r²SCAN predicts that Y2Si5 (space group P-1) has a theoretical electronic band gap of 0.00 eV.
r²SCAN predicts that Be2AlGe2N5 (space group P-3m1) has a theoretical electronic band gap of 1.73 eV.